First-principles data

crystal; case; method; remark; reaction energy of filling the O vacancy (negative if favourable) (from ½N2, charge 0 when empty and -1 when filled, Fermi level at the conduction band minimum) [eV]
N_O in amorphous Ga-Zn oxide (Ga:Zn = 5:1); Ga–O bond distances of 1.79, 1.88 and 1.91 Å at this oxygen site before the defect is introduced; DD-PBE0; "a learned potential made the glass; not checked against measurements, and a related check on crystals missed; one site in one model"; -0.92